At the rev-vdW-DF2 level, CH2OH adsorbed on Mo(321) with an F precoverage of 10.8 nm⁻² (surface cell area 1.11 nm²) shows a shortest bond from adsorbate C to surface Mo of 2.32 Å, a shortest bond from adsorbate O to surface Mo of 2.19 Å, a C-H bond length within the adsorbate of 1.10 Å, a C-O bond length within the adsorbate of 1.47 Å and a O-H bond length within the adsorbate of 0.98 Å.